First-principles data

Task: estimate the PBE0-D3(BJ) on r²SCAN+rVV10 geometries result for the reaction Mg-O + H2 → Mg-H + H-O of one molecule with one Mg-O bond in amorphous MgSiO3 (at one 1.99 Å bond picked as typical, with the attacked Mg bonded to 5 O, and the leaving O to 1 Si and 2 Mg at angles of 121° and 145° to the bond) (remark: a learned potential made the glass).
Answer: calculated gamma-point energy gap of the simulation cell before exposure to the molecule 6.20 eV and calculated zone-center band gap of the supercell with the intact molecule next to the reaction site 6.30 eV